At the HSE06 level, Pb on the Hf site in m-hafnia (charge -1, spin 1/2, about C1 symmetry, nucleus: Hf with 7 O at 1.99 to 2.25 Å, 3.93 Å from the atom with the most spin) (remark: this charge is never the stable one; the isotropic part lacks core polarization) shows an isotropic hyperfine coupling constant of ¹⁷⁷Hf of 6.02 MHz and a ¹⁷⁷Hf dipolar HFC A_dip (A∥ = A_iso + 2A_dip) of 0.85 MHz.
At the r2SCAN on HSE06 geometries level, Ta on the Hf site neighboring Mg on the Hf site in HfZrO4 (HZO) (Pc) (polar orthorhombic phase, Hf and Zr in alternate (001) planes, charge 0, spin 1/2, about C1 symmetry, nucleus: Hf with 7 O at 2.02 to 2.27 Å, 2.27 Å from the atom with the most spin) (remark: the isotropic part lacks core polarization) shows an isotropic hyperfine coupling constant of ¹⁷⁷Hf of -15.7 MHz and a ¹⁷⁷Hf dipolar HFC A_dip (A∥ = A_iso + 2A_dip) of -0.80 MHz.
According to r2SCAN on HSE06 geometries, F on the O site neighboring B on the Si site in hafnon (hafnium silicate) (charge -1, spin 1/2, about Cs symmetry, nucleus: Hf with 7 O at 2.09 to 2.32 Å and 1 F at 2.18 Å, 3.39 Å from the atom with the most spin) (remark: this charge is never the stable one; the isotropic part lacks core polarization) has an isotropic hyperfine coupling constant of ¹⁷⁷Hf of 26.6 MHz and a ¹⁷⁷Hf dipolar HFC A_dip (A∥ = A_iso + 2A_dip) of 1.14 MHz.
At the r2SCAN on HSE06 geometries level, Hf on the Al site neighboring Ge on the Al site in alpha-aluminum oxide (R-3c) (charge -1, spin 1/2, about C3 symmetry, nucleus: Hf with 6 O at 2.00 to 2.17 Å, part of the defect, 2.7 Å from the atom with the most spin) (remark: the isotropic part lacks core polarization) shows an isotropic hyperfine coupling constant of ¹⁷⁷Hf of 69.3 MHz and a ¹⁷⁷Hf dipolar HFC A_dip (A∥ = A_iso + 2A_dip) of 4.59 MHz.